First-principles data

PET-MAD-S 1.6 (machine-learned potential) run on MgPb3Se4 (R-3m) finished: min. optical phonon freq. at Γ (imag. as negative) = 35.93 1/cm, lattice thermal conductivity (κ_xx + κ_yy + κ_zz)/3 at 300 K = 0.900 W/mK, 300 K lattice thermal conductivity (LTC) transverse to the c axis = 0.852 W/mK, c-axis lattice thermal conductivity at 300 K = 0.997 W/mK, mean phonon thermal conductivity κ_ph at 300 K, excluding phonon-isotope scattering = 0.902 W/mK